Calculations on a nickel substitutional on iron in FeN2 (iron dinitride) (Pnnm) (1/8 substitution) with r2SCAN yield a density of states within about 0.4 eV of the Fermi level of 0.499 states/eV per atom. With HSE06+D3(BJ), we obtain for Ga8RhSe7 (C2/m) (near configuration) (remark: doubtful) a net spin moment of the cell of 0.000 μB and a largest spin moment on one atom of 0.000 μB.